{"compound": "WMoTe4", "space_group": "Pmn2_1, orthorhombic", "method": "rVV10", "density of states within about 0.4 eV of the Fermi energy [states/eV per atom]": 0.334}
{"compound": "CoAl (cobalt aluminide)", "space_group": "R-3m, rhombohedral", "system": "neutral Co-on-Al antisite defect, periodic cell with 32 atoms", "method": "DFT (PBEsol)", "density of states within about 0.4 eV of the Fermi energy [states/eV per atom]": 0.980, "spin polarisation of the electronic states near the Fermi level [%]": -29.91, "net spin magnetic moment per cell [μB]": 11.08, "largest local spin magnetic moment μ_spin [μB]": 1.108}
{"compound": "Cu12AlZnBi2", "space_group": "P-6m2, hexagonal", "method": "PBE+D3(BJ)", "density of states within about 0.4 eV of the Fermi energy [states/eV per atom]": 0.313}
{"compound": "ZrPtGe2", "space_group": "Pmn21", "system": "neutral Pt-on-Ge antisite (9-fold site), 32-atom cell", "method": "DFT (PBE)", "density of states within about 0.4 eV of the Fermi energy [states/eV per atom]": 0.388}